Computed values

crystal & symmetry & case & functional & remark & formation energy [eV] \\
\hline
tetragonal Ag₆InSb & P4/mmm, no. 123 & point defect Inᵢ⁰, relative to the pure elements, supercell of 32 atoms & hybrid DFT (HSE06) & doubtful: it includes the strain energy of another functional's geometry & 2.53 \\
monoclinic Ge₇Si₂C₃ & Cm, no. 8 & point defect V_Ge⁰ (site 1 of 7), relative to the pure elements, supercell of 36 atoms & GAM & doubtful: it includes the strain energy of another functional's geometry & 0.18 \\
triclinic Ta₃WTi₂C₆ & P-1, no. 2 & point defect V_Ta⁰ (site 2 of 2), relative to the pure elements, supercell of 24 atoms & MS1 & doubtful: it includes the strain energy of another functional's geometry & 4.19 \\
rhombohedral B₅N₃P₂ & R3m, no. 160 & point defect V_N⁰ (site 3 of 3), relative to the pure elements, supercell of 40 atoms & DFT-PBEsol & - & 3.18 \\
tetragonal RhCo₄Ga₅ & P4/mmm, no. 123 & point defect V_Ga⁰ (site 3 of 3), relative to the pure elements, supercell of 40 atoms & SevenNet-l3i5 (machine-learned potential) & - & 1.98 \\
rhombohedral K₅AuBi₂ & R-3m, no. 166 & point defect V_K⁰ (next to 6 Bi and 8 K), relative to the pure elements, supercell of 32 atoms & DFT (r2SCAN) & - & 0.94 \\
tetragonal LaNiRuGe₂ & I-4m2, no. 119 & point defect Ru_Ge⁰, relative to the pure elements, supercell of 25 atoms & hybrid DFT (HSE06) & doubtful: it includes the strain energy of another functional's geometry & 2.39 \\
rhombohedral ordered In₀.₂₅Ga₀.₇₅P₀.₅Sb₀.₅ & R3m, no. 160 & point defect V_Sb⁰ (next to 1 Ga and 3 In), relative to the pure elements, supercell of 32 atoms & MACE-MPA-0 (machine-learned potential) & - & 0.20 \\
orthorhombic ScPdAg & Cmcm, no. 63 & point defect V_Sc⁰, relative to the pure elements, supercell of 36 atoms & r2SCAN+SOC & doubtful: it includes the strain energy of another functional's geometry & 2.64 \\
PdAu3Al & C2/m & neutral Pd vacancy, 30-atom cell, from the pure elements & hybrid DFT (HSE06) & doubtful: it includes the strain energy of another functional's geometry & 1.68 \\
tetragonal K₄H₃F & I4/mmm, no. 139 & point defect V_F⁰, relative to the pure elements, supercell of 32 atoms & hybrid DFT (HSE06) & doubtful: it includes the strain energy of another functional's geometry & 6.29 \\
LaFe2Ga9 & P6/mmm & neutral Ga interstitial, 24-atom cell, from the pure elements & hybrid DFT (HSE06) & doubtful: it includes the strain energy of another functional's geometry & 1.54 \\
rhombohedral Pd₂AgCuIn & R3m, no. 160 & point defect Ag_In⁰, relative to the pure elements, supercell of 35 atoms & PET-OMAD-S (machine-learned potential) & - & -0.25 \\
tetragonal Ag₁₂Zn₃Ga & P4/mmm, no. 123 & point defect V_Zn⁰ (site 2 of 2), relative to the pure elements, supercell of 32 atoms & hybrid DFT (HSE06) & doubtful: it includes the strain energy of another functional's geometry & 0.71 \\
CaIn2PbBr6 & R3 & neutral In vacancy (site 2 of 2), 30-atom cell, from the pure elements & DFT-PBEsol & - & 1.00 \\
trigonal ordered Sn₆Ge₀.₅Si₀.₅O₈ & P3m1, no. 156 & point defect V_O⁰ (site 6 of 8), relative to the pure elements, supercell of 30 atoms & DFT-PBEsol & - & 3.56 \\
rhombohedral ordered Mg₀.₅Hg₀.₅S & R-3m, no. 166 & point defect Sᵢ⁰, relative to the pure elements, supercell of 28 atoms & DFT (LDA) & doubtful: it includes the strain energy of another functional's geometry & 0.70 \\
hexagonal Ti₃Ni₃Ge₂Si & P-62m, no. 189 & point defect Si_Ni⁰, relative to the pure elements, supercell of 27 atoms & DFT (r2SCAN) & - & 1.12 \\
orthorhombic ordered Si₀.₅Ge₀.₂Sn₀.₃ & Imm2, no. 44 & point defect V_Ge⁰ (next to 4 Sn), relative to the pure elements, supercell of 30 atoms & hybrid DFT (HSE06) & doubtful: it includes the strain energy of another functional's geometry & 1.67 \\
tetragonal ordered LaFeGe₀.₅Si₀.₅ & P4mm, no. 99 & point defect Feᵢ⁰, relative to the pure elements, supercell of 24 atoms & hybrid DFT (HSE06) & doubtful: it includes the strain energy of another functional's geometry & 3.17 \\
hexagonal Zr₅Pb₃O & P6₃/mcm, no. 193 & point defect V_Zr⁰ (17-fold site), relative to the pure elements, supercell of 36 atoms & r2SCAN-L & doubtful: it includes the strain energy of another functional's geometry & 0.96 \\
HfZrCSb & P63mc & neutral C interstitial, 32-atom cell, from the pure elements & BLYP & doubtful: it includes the strain energy of another functional's geometry & 2.44 \\
tetragonal Y₃ScIn₄ & P4/mmm, no. 123 & point defect V_Y⁰ (14-fold site), relative to the pure elements, supercell of 32 atoms & DFT (r2SCAN) & - & 1.49 \\
tetragonal HfPt₆Cu & P4/mmm, no. 123 & point defect Cu_Pt⁰ (next to 4 Hf and 8 Pt), relative to the pure elements, supercell of 32 atoms & DFT-PBEsol & - & 0.58 \\